Calculated properties

r2SCAN meta-GGA run on Mg2SnSiN4 in P21, neutral N monovacancy (site 1 of 4), supercell size: 32 atoms finished: computed widest gap near the Fermi level = 1.618 eV, computed gap between filled and empty levels = 0.476 eV
PBEsol+U run on SrCaSn2O6 in Pmn21, V substituting for Sn, 1 in 8 finished: computed widest gap near the Fermi level = 1.484 eV, computed gap between filled and empty levels = 1.484 eV
SOGGA run on Ir5Pt3Ni2 in Cm finished: density of states within about 0.4 eV of the Fermi level = 1.360 states/eV per atom, spin polarisation near the Fermi level = -5.69 %, largest spin moment on one atom = 0.298 μB
HSE06 hybrid DFT run on AuCu3Sn2Bi2 in P3m1 finished: computed band gap = 0.0 eV